Calculated properties

crystal & symmetry & system & functional & result \\
\hline
monoclinic Mo2NbZr & P2/m & - & PBEsol & mean density of states in a window of roughly ±0.2 eV centred on E_F 1.069 states/eV per atom \\
trigonal Ni2RhMo & P3m1 & - & PBEsol & mean density of states in a window of roughly ±0.2 eV centred on E_F 1.321 states/eV per atom; Fermi velocity averaged over the Fermi surface 2.587 10⁵ m/s; Drude ħω_p (rms average over x, y and z) 5.028 eV; unscreened plasma energy in the basal plane 5.478 eV; unscreened plasma frequency along c 3.978 eV; orientationally averaged ρλ figure of merit 7.068 10⁻¹⁶ Ω m² \\
rhombohedral CuGeSTe & R3m & - & PBE & mean density of states in a window of roughly ±0.2 eV centred on E_F 0.405 states/eV per atom; Fermi velocity averaged over the Fermi surface 6.967 10⁵ m/s \\
LuCo3B2 & P6/mmm & on the lattice of LuOs3B2 & PBE & mean density of states in a window of roughly ±0.2 eV centred on E_F 0.552 states/eV per atom; spin polarization near the Fermi level -1.75 %; highest spin magnetic moment among all atomic sites 0.304 μB \\
GeSn5 & P3m1 & -3% uniaxial strain along [0001] & RPBE & mean density of states in a window of roughly ±0.2 eV centred on E_F 0.094 states/eV per atom; E_strained − E_unstrained 6.809 meV/atom; uniaxial stress σ (positive in tension) -2.013 GPa \\
TaTi2Ni2Si3 & Pm & - & PBEsol & mean density of states in a window of roughly ±0.2 eV centred on E_F 0.847 states/eV per atom \\
tetragonal NbTiN2 & P4/mmm & under uniaxial strain of +2% in the [100] direction & r2SCAN & mean density of states in a window of roughly ±0.2 eV centred on E_F 0.457 states/eV per atom; Fermi velocity averaged over the Fermi surface 7.915 10⁵ m/s; uniaxial stress σ (positive in tension) 6.230 GPa \\
trigonal MoSiC2 & P3m1 & biaxial ε_∥ = +0.75%, (0001) plane & r2SCAN & mean density of states in a window of roughly ±0.2 eV centred on E_F 0.433 states/eV per atom; E_strained − E_unstrained 1.607 meV/atom; mean in-plane normal stress in the tension-positive convention 3.043 GPa \\
trigonal PdTe2 (palladium ditelluride) & P-3m1 & biaxial ε_∥ = +0.8%, (0001) plane & PBEsol & mean density of states in a window of roughly ±0.2 eV centred on E_F 0.467 states/eV per atom; Fermi velocity averaged over the Fermi surface 6.999 10⁵ m/s; E_strained − E_unstrained 1.185 meV/atom; mean in-plane normal stress in the tension-positive convention 1.002 GPa \\
CuMgSe2 & R3m & +2% uniaxial strain along [0001] & PBE+D3(BJ) & mean density of states in a window of roughly ±0.2 eV centred on E_F 0.579 states/eV per atom; Fermi velocity averaged over the Fermi surface 3.504 10⁵ m/s \\
Pd & Fm-3m & at 6 GPa & revTPSS & mean density of states in a window of roughly ±0.2 eV centred on E_F 2.022 states/eV per atom; Fermi velocity averaged over the Fermi surface 3.096 10⁵ m/s \\
tetragonal Ru2HfY & P4/mmm & - & PBE & mean density of states in a window of roughly ±0.2 eV centred on E_F 0.414 states/eV per atom; Fermi velocity averaged over the Fermi surface 6.813 10⁵ m/s \\